Computed values

| formula | space group | case | theory | remark | substitutional energy [eV] |
|---|---|---|---|---|---|
| cubic spinel CdIn2O4 | - | Cu_In defect, site fraction 1/8 | HSE06 | - | 3.7 |
| Pd3Pt2NiGe3 | No. 6 | Si_Pt defect (4-fold site), site fraction 1/8 | HSE06 | - | 2.6 |
| Nb5B2P | No. 69 | C_P defect, site fraction 1/4 | PBEsol | - | 3.4 |
| Hf2Au2In | P42/mnm | Pb substituting for In, 1 in 8 | HSE06 | doubtful: it includes the strain energy of another functional's geometry | 0.9 |